Simulation summary

Task: estimate the WC result for a neutral Ti-on-Al antisite in TiAlN2 in I-42d (32-atom cell, from the pure elements) (remark: doubtful: it includes the strain energy of another functional's geometry).
Answer: defect formation energy -1.0 eV

Task: estimate the PET-OMAD-S (machine-learned potential) result for a neutral V vacancy (6-fold site) in Ti2V11 in R-3m (52-atom cell, V-rich).
Answer: defect formation energy 0.8 eV